Simulation summary

* wurtzite AlN with Ca on 4.17% of the cation sites and Zr on 4.17% of the cation sites, stress-free, one quasi-random Al44Ca2Zr2N48 cell: DFT (LDA) ε⊥^S (static, E ⊥ c) 8.66, c-axis static dielectric constant, strain-clamped 10.75
* wz-AlN with a cation-site In concentration of 16.7%, (0001) layer biaxially strained by 0%, one Al40In8N48 quasirandom cell, no configurational averaging: DFT (LDA) (remark: not checked against measurements) ε⊥^S (static, E ⊥ c) 8.71, c-axis static dielectric constant, strain-clamped 10.12
* wurtzite GaN with 2.08% of the anions replaced by As, fully relaxed Ga48N47As supercell: DFT-PBEsol (remark: not checked against measurements) ε⊥^S (static, E ⊥ c) 10.39, c-axis static dielectric constant, strain-clamped 11.54
* wurtzite AlN with Ca on 8.33% of the cation sites and Sn on 8.33% of the cation sites, stress-free, one quasi-random Al40Ca4Sn4N48 cell: DFT (LDA) ε⊥^S (static, E ⊥ c) 8.93, c-axis static dielectric constant, strain-clamped 10.79